| Compound | System | Method | Remark | Desorption energy (E_des) of the etch product [eV] |
|---|---|---|---|---|
| β-ZrF₄(-111) surface | reaction Zr(acac)4* → Zr vacancy + Zr(acac)4(g) at a top Zr atom (originally bonded to 6 F), surface unit cell of 1.80 nm² | ωB97M-V//r2SCAN+rVV10 | not checked against measurements; a state may be metastable | 2.77 |